Computed values

Crystal	Space group	Method	Theoretical E$_{g}$ (G0W0) [eV]
ZnBe3Se4	R3m	G₀W₀@r2SCAN	3.70